DFT results

α-cristobalite SiO₂(101) slab with single (Q3) silanols at a coverage of 4.9 nm⁻², intact adsorbed InEt3, adsorption density 0.61 nm⁻² | r2SCAN on r2SCAN+rVV10 geometries | change in vacuum level on adsorption (after minus before) -0.03 eV
amorphous Al2O3 with 7.2 OH per nm², intact adsorbed MeNH2, coverage 0.90 per nm² | r2SCAN on r2SCAN+rVV10 geometries (remark: one small patch, and a learned potential made the glass; the surface is metastable, as it has a lower form) | change in vacuum level on adsorption (after minus before) -0.74 eV
hydroxylated monoclinic HfO2(-111), with 2.3 terminal OH and 2.3 bridging OH per nm², intact adsorbed SiH(NMe2)3, coverage 0.76 per nm² | r2SCAN on r2SCAN+rVV10 geometries | change in vacuum level on adsorption (after minus before) -0.66 eV
Si(111), with one H on each top Si atom, reacted MoO2Cl2 (split into Cl2MoO (on H and Si) and O (on Si)), coverage 0.87 per nm² | r2SCAN on r2SCAN+rVV10 geometries (remark: other products may be lower) | change in vacuum level on adsorption (after minus before) 1.28 eV
β-Si₃N₄(0001) slab terminated by 6.0 NH₂ and 6.0 NH per square nanometer of surface, adsorbed product of the step N-H* + SiMe3Cl → N-SiMe2Cl* + CH4, adsorption density 0.67 nm⁻² | r2SCAN on r2SCAN+rVV10 geometries (remark: the product may have lower forms) | change in vacuum level on adsorption (after minus before) 0.38 eV
amorphous InGaZnO₄ with 6.9 OH groups/nm², reacted CO2 (turned into CHO3 (with OH from the slab, on In and Zn)), adsorption density 0.86 nm⁻² | r2SCAN on r2SCAN+rVV10 geometries (remark: one small patch, and a learned potential made the glass; the surface is metastable, as it has a lower form; other products may be lower) | change in vacuum level on adsorption (after minus before) 0.29 eV